First-principles data

hybrid DFT (HSE06) gives CaVCl4 (space group C2/m) a max. abs. magnetic moment per V atom (within atomic spheres) of 2.52 μ_B. DFT (r2SCAN) gives Ag6Au5Sb (space group C2/m) a reflectivity (450 nm) of 60 %, a reflectivity (550 nm) of 71 %, a reflectivity (633 nm) of 78 % and a reflectivity (650 nm) of 79 %. hybrid DFT (HSE06) gives NiPdO3 (space group R-3) a max. abs. magnetic moment per Ni atom (within atomic spheres) of 1.68 μ_B. DFT (r2SCAN) gives BaBeF4 (space group Pnma) a conduction-band effective mass of 0.55 m_0. r²SCAN+U predicts that Co3Pa(BO3)4 (space group C2) has a nearest-neighbour bond length d(B–O) of 1.32 angstrom, a nearest-neighbour bond length d(Co–O) of 1.94 angstrom and a nearest-neighbour bond length d(Pa–O) of 2.18 angstrom. DFT (r2SCAN) predicts that YAsP4 (space group P2_1/m) has an incompressibility of 70 GPa. r²SCAN+rVV10 shifted to the HSE06 gap gives GaSe (space group C2/m) a calculated absorption threshold measured from the band-gap energy of 0.18 eV, an E_onset (direct absorption, α = 10/μm) of 3.23 eV, a direct optical absorption coefficient α at λ = 589 nm of 0.00 per μm and a theoretical maximum power conversion efficiency of a 0.5 μm thick solar cell from direct absorption of 14.7 %. DFT (r2SCAN) predicts that Y5Ir2Sb (space group I4/mcm) has a C_abs/V of a small sphere in water (400–700 nm) of 16 μm²/μm³ and a C_abs/V of a small sphere in water (700–1350 nm) of 6.9 μm²/μm³. DFT (r2SCAN) predicts that K4Al3Si3O12Cl sodalite has a band gap pressure coefficient of 44.8 meV/GPa, a calculated slope of Eg versus the natural logarithm of volume of -3.60 eV, a calculated derivative of the smallest direct gap with respect to ln V of -3.60 eV and a bulk modulus of 80.2 GPa. r²SCAN+U shifted to the HSE06 gap predicts that ErVF6 (space group Fm-3m) has an E_onset (direct absorption, α = 10/μm) of 7.57 eV, a direct optical absorption coefficient α at λ = 589 nm of 0.00 per μm and a theoretical maximum power conversion efficiency of a 0.5 μm thick solar cell from direct absorption of 0.3 %. r²SCAN+rVV10 gives Cs3RbK2Cl6 (space group C2/m) a volume per atom of 36.4 Å³ per atom. DFT (r2SCAN) predicts that Li2AgBi (space group F-43m) has a real part of the dielectric function at 633 nm of 7.8 and an ε2 at 633 nm of 12.